DFT results

Compound  Space group  Theory  Result
K2CaGeO4  I-4  SevenNet-l3i5 (machine-learned potential)  formation energy from the elements -2.07 eV per atom
CdHgZn2Te4  I-4  DFT-PBEsol  θD from elastic constants 180.9 K
YIn₂Ga₂  No. 139  DFT (r2SCAN)  formation energy from the elements -0.17 eV per atom
Pt₂Fe₇  No. 162  PET-OMat-S (machine-learned potential)  formation energy from the elements 0.01 eV per atom